Calculated properties

## orthorhombic BaLa3Te4 (space group Cmmm)
r2SCAN+rVV10, from the optical spectrum results
plasma frequency ωp of the free electrons: 3.84 eV

## NaCr3O8 (space group C2/m)
r2SCAN+U results
magnetization M: 0.0 μB per atom

## BaNi2(AsO4)2 (space group R-3)
r2SCAN+U results
formation energy: -1.8 eV per atom

## hexagonal Ta2CrB6 (space group P6/mmm)
r2SCAN meta-GGA results
largest atomic magnetic moment: 2.40 μB
Js: 0.36 T
absolute DOS spin polarization at EF: 5 %
magnetic energy difference ΔE = E_other − EFM (lowest-energy other order): 16 meV per magnetic atom

## tetragonal Ta2PtBe2 (space group P4/mbm), (100) face
r2SCAN meta-GGA results
E_surf: 3.3 J/m²

## xenotime-type lutetium phosphate
r2SCAN meta-GGA results
static dielectric constant: 9

## Hg2SnSe4 (space group I-4), temperature: 300, grain: 20, mass of: Hg, mass: 89.0
Boltzmann equation in r2SCAN+rVV10, with Hg's mass set to 89 results
Tr(κph)/3 at T = 300 K from the phonon Boltzmann equation at the r2SCAN level, with one atomic species assigned a different mass: 1.45 W m⁻¹ K⁻¹
largest eigenvalue of κ_lat (r2SCAN, phonon BTE, T = 300 K, one element's mass altered): 1.63 W m⁻¹ K⁻¹
lowest directional κL at 300 K (r2SCAN, phonon BTE, mass of one element altered): 1.10 W m⁻¹ K⁻¹
lattice thermal conductivity anisotropy κ_max/κ_min at 300 K with one element's mass changed (BTE, r2SCAN): 1.47
κ_lat (avg., isotopically pure, 300 K, r2SCAN-BTE, mass of one element modified): 1.47 W m⁻¹ K⁻¹
average phonon linewidth-to-frequency ratio at 300 K from the r2SCAN Boltzmann transport equation with the mass of one element modified: 3.00 %

## cubic MnCu3 (space group Pm-3m), (211) face
r2SCAN meta-GGA results
E_surf: 1.6 J/m²

## monoclinic BiAl(BO3)2 (space group C2)
MPB, on r2SCAN with the gap of HSE06 results
shortest wavelength with anomalous dispersion in a waveguide: 687 nm

## orthorhombic Y4Ga3Sn (space group Imm2)
r2SCAN meta-GGA results
remark: the magnetic order is undecided
magnetization M: 0.0 μB per atom

## monoclinic K2NdAs5O15 (space group Cc), (010) face
r2SCAN meta-GGA results
remark: perhaps lowered by a distortion
E_surf: 0.6 J/m²

## tetragonal CuAg8 (space group I4/mmm)
r2SCAN meta-GGA results
formation energy: 0.0 eV per atom

## monoclinic KMg2Al3Si2O10F2 (space group C2), temperature: 300, grain: 20
r2SCAN meta-GGA results
r2SCAN Boltzmann-transport lattice thermal conductivity κl along the best-conducting direction at 300 K: 7.89 W m⁻¹ K⁻¹
isotropic average of the lattice thermal conductivity tensor at 300 K without isotopic disorder (phonon Boltzmann equation, r2SCAN meta-GGA): 5.57 W m⁻¹ K⁻¹
four-phonon contribution to the total scattering rate of heat-carrying phonons at 300 K (BTE, r2SCAN): 9.0 %
thermal-conductivity-weighted median phonon mean free path at 300 K from r2SCAN BTE calculations: 27.7 nm
κph,a (300 K, r2SCAN BTE): 7.89 W m⁻¹ K⁻¹
lattice thermal conductivity along the b axis at 300 K (BTE, r2SCAN): 7.58 W m⁻¹ K⁻¹

## double perovskite barium manganese tungstate (space group Fm-3m)
r2SCAN+U results
cell volume per atom: 14 Å^3/atom

## rhombohedral BaPt(BO3)2 (space group R-3)
HSE06 hybrid DFT results
calculated band gap Eg: 3.9 eV

## ZnHfN2 (space group P3m1), (20-21) surface
r2SCAN meta-GGA results
E_surf: 1.8 J/m²